Ge, In-C pair (In_Ge–C_Ge), at the measured lattice, charge -1, C3v symmetry, local vibrational mode: the highest of 2, 2-fold degenerate by PBEsol => harmonic frequency calculated in the 64-atom host supercell with one k-point 527 cm^-1
the reaction Ru(CH2CHCHCH2)(CO)3* → Ru(CH2CHCHCH2)(CO)2* + CO* on Ru(0001) precovered with 1.9 CH2CHCHCH2 per nm², 1.59 nm² cell by rev-vdW-DF2 (remark: this method missed its lab check on clean surfaces' barriers; a ligand is bound by another atom than usual) => E_TS − E_IS, with the adsorbed reactant as initial state 0.52 eV
Y monomer on monolayer WSe₂ by r²SCAN+rVV10 (remark: this method missed its lab check on metal adatoms) => E_b of the adatom relative to the free atom (negative = bound) -1.683 eV
gas-phase abstraction Ti(CH3)2Cp2 + H → Ti(CH2)(CH3)Cp2 + H2 by ωB97M-V//ωB97X-D3(BJ) => Eckart-barrier tunneling enhancement factor at the highest saddle point at 100 °C 3.2, Eckart-barrier tunneling enhancement factor at the highest saddle point at 200 °C 2.1, Eckart-barrier tunneling enhancement factor at the highest saddle point at 300 °C 1.6, Eckart-barrier tunneling enhancement factor at the highest saddle point at 400 °C 1.4
the reaction Rh(Me-amd)(CO)2* → Rh(CH3NC(CH3)NCH2)(CO)2* + H* on Rh(111) precovered with 1.9 Me-amd per nm², 1.57 nm² cell, Me-amd: N,N'-dimethylacetamidinate by RPBE//rev-vdW-DF2 => E_TS − E_IS, with the adsorbed reactant as initial state 1.22 eV, transition-state level on the energy profile, with the gas-phase reactant as zero 1.21 eV
TiN(100) (clean surface), Si atom (in Cl3Si; bonded to 3 Cl, and to Ti of the surface; one of 2 alike) of the adsorbed product of the step Si2Cl6 → SiCl3* + SiCl3* (SiCl3 = trichlorosilyl), coverage 0.86 per nm² by RPBE ΔSCF on r²SCAN+rVV10 geometries (remark: not checked against measurements; the product may have lower forms) => work-function-corrected Si 2p3/2 BE shift (adsorbate-free surface Φ added) relative to Si bonded to 3 Cl and Si in gas-phase Si₂Cl₆ -4.50 eV
amorphous mixed oxide of indium, gallium and zinc in the atomic proportions 1:1:2, O atom (of a hydroxyl; neighbours Ga at 1.87 Å (which has 4 O), In at 2.16 Å (5 O); H at 1.006 Å; 1.01 Å from the defect) at interstitial H (charge +1; as a hydroxyl; nearest metals Ga at 2.5 Å, Zn at 2.6 Å, Ga at 2.7 Å, In at 2.7 Å and In at 2.8 Å) by LAK with a full core hole on r²SCAN geometries (remark: such values missed their lab check; a learned potential made the glass; includes a lasting rearrangement of the glass) => ΔE_onset (O K-edge XAS, relative to the same atom without the defect) 1.61 eV, O K-edge NEXAFS centroid shift referenced to the same atom without the defect 1.25 eV
m-HfO₂, Y-Al pair (Y_Hf–Al_Hf), charge -1, spin 1/2, about C1 symmetry, nucleus: Al with 6 O at 1.85 to 2.16 Å, part of the defect, 1.88 Å from the atom with the most spin by HSE06 (remark: this charge is never the stable one; the isotropic part lacks core polarization) => a_iso(²⁷Al) -13.1 MHz, ²⁷Al dipolar hyperfine coupling b (A_∥ = a_iso + 2b) 0.82 MHz
CaF₂ (Fm-3m, no. 225), Br substitutional on F (Br_F) by DD-RSH-CAM (remark: the host's gap may be too wide) => (2+/0) level relative to the valence band maximum 4.83 eV, (2+/0) level's depth below the conduction band minimum 8.51 eV, (0/-) level relative to the valence band maximum 12.44 eV, (0/-) level's depth below the conduction band minimum 0.91 eV, (-/2-) level relative to the valence band maximum 12.87 eV, (-/2-) level's depth below the conduction band minimum 0.48 eV
B1 PbS, interstitial H (Hᵢ) by HSE06 (remark: spin-orbit coupling matters here, and is left out; a charge may not be stable; this method missed its lab check) => (+/-) level relative to the valence band maximum 0.73 eV, (+/-) level's depth below the conduction band minimum 0.08 eV
HfZrO4 (Pc), N on O's site next to W on Hf's site, an ordered alloy, in its lowest form at each charge by DD-r²SCAN (remark: not checked against measurements) => V_rel (q = -1, E_F = VBM) 0.5 Å3, charge-state -1 relaxation volume, Fermi level pinned to the conduction band edge -1.7 Å3
SiO₂ (amorphous, surface OH: 4.1 nm⁻²), band of the antisymmetric deformation of CH3 bonded to C (mixed with the scissor of CH2 bonded to C and N; 3 modes per cell) at the reacting site after the step (O)2Hf(NEtMe)2* + H2O → (O)2Hf(NEtMe)(OH)* + HNEtMe (earlier: Hf(NEtMe)4 binds at O-H and loses NEtMe as HNEtMe, then the grafted group loses NEtMe as HNEtMe to another O-H), 1.5 nm² cell by PBEsol (remark: not checked against measurements; one small patch, and a learned potential made the glass; the product may have lower forms; rough, from few k-points) => IR band intensity per simulation cell (sum over both field directions parallel to the surface) 21 km/mol